Computed values

Compound & System & Theory & Remark & E_seg relative to the most stable site in bulk Mo, averaged per solute atom (negative if bound) [eV] \\
\hline
O at the asymmetric 35.4° grain boundary (1 -4 1)/(-11 -4 5) (Σ27) in bcc Mo & minimum-energy arrangement found, solute density 6.33 atoms nm⁻² & RPBE & not checked against measurements; the solute changed the boundary's structure & -2.77 \\